First-principles data

Compound & Symmetry & Theory & Bulk modulus [GPa] \\
\hline
tetragonal NaInS & #123 & LDA & 29 \\
CrCoAs2 & Pmc21 & MACE-MPA-0 (machine-learned potential) & 113 \\
Nowotny–Juza lithium zinc arsenide & - & PBE & 55 \\
Na2SbNO6 & R32 & PET-OMat-S+D3(BJ) (machine-learned potential) & 25 \\
hexagonal TiIn$_{2}$ZnN$_{4}$ & #187 & PET-OMat-S (machine-learned potential) & 134 \\
hexagonal Co$_{2}$Li$_{9}$Ca & #191 & PET-OMat-S (machine-learned potential) & 20 \\
zincblende SiSn & - & PBEsol & 62 \\
tetragonal Sc$_{2}$InN$_{3}$ & #139 & PBE & 183 \\